First-principles data

According to LAK, V3HfSi4Ge4 (C222) (remark: doubtful: it includes the strain energy of another functional's geometry) has an E_f of -0.1 eV per atom.
At the HSE06@PBE level, SrHBr (P4/nmm) shows a calculated widest band gap in the vicinity of the Fermi level of 4.904 eV and a calculated HOMO-LUMO gap of 4.904 eV.
According to r²SCAN+rVV10, SnPb3Te4 (Pm-3m) has a bulk modulus B of 45 GPa.
At the DFT (LDA) level, Sb substituting for Si (site 2 of 6) in SiGe (P3m1) (1 in 18) shows a calculated widest band gap in the vicinity of the Fermi level of 0.418 eV and a calculated HOMO-LUMO gap of 0.000 eV. As measured, Si0.5Ge0.5 (alloy, amorphous) has an optical gap of 1.43 eV (film, hydrogenated a-Si,Ge:H, about 50 at.% Ge, magnetron sputtered, Tauc plot).
At the DFT-PBE level, MnP-type PdGe (Pnma) shows a DOS near EF (about ±0.2 eV) of 0.256 states/eV per atom.
At the WC level, an ultrathin sheet of ZrTe2 shows a DOS near EF (about ±0.4 eV) of 0.318 states/eV per atom.
At the DFT-PBEsol level, a sheet of Pb8SeS7 (remark: doubtful: the cell and its end members may not have kept one structure) shows an E_mix (reference: PbSe and PbS sheets of the same type) of 2.742 meV/atom.
At the HSE06@PBE level, an ultrathin sheet of HfSnO3 (R-3) (2 layers thick) shows an ionization potential (IP) of 5.5 eV.
According to DFT (LDA), a neutral O vacancy in NaSbO2 (C2/c) (32-atom cell, from the pure elements) (remark: doubtful: it includes the strain energy of another functional's geometry) has an energy of formation of 3.7 eV.
At the DFT-PBEsol level, Ge incorporated on the As sublattice (Ge_As) (site 1 of 2) in Al4PAs2Sb (Pm) (25% Ge doping) shows a calculated widest band gap in the vicinity of the Fermi level of 0.680 eV and a calculated HOMO-LUMO gap of 0.000 eV.
At the PBE+D3(BJ) level, MoW3S6Se2 (Cm) shows a directional harmonic mean hole mass ⟨1/mh*⟩⁻¹ of 0.695 m0.
According to DFT-PBE, the (101) facet of CuO (P42/mmc) (7.7 Å thick film) has a γ_surf of 0.6 J/m².
According to r²SCAN+SOC, K substituting for Na in NaLuS2 (R-3m) (1 in 7) has a ΔE_sub of 0.2 eV.
According to DFT-r2SCAN, the (111) surface of L12 ScAl3 (Pm-3m) (9.4 Å film) (remark: doubtful: it includes the strain energy of another functional's geometry) has a γ_surf of 1.3 J/m².
According to DFT-PBEsol, Zr4CaSrBa2O12 (I4/mmm) (remark: doubtful: the cell and its end members may not have kept one structure) has a mixing energy relative to BaSrZr2O6 and BaCaZr2O6 in the P4/mmm structure of 0.316 meV/atom.
According to DFT-r2SCAN, the (11-20) facet of B2NP (R3m) (10.1 Å thick film) has a γ_surf of 0.4 J/m².